Computed values

Within DFT (PBE), AlB2-type NbB2 [P6/mmm] is found to have a basal-plane ρλ of 6.110 10⁻¹⁶ Ω m² and a ρλ along the c-axis of 5.879 10⁻¹⁶ Ω m².